Simulation summary

AgGaOSe in Pm by PBEsol+D3 → theoretical band gap 0.0 eV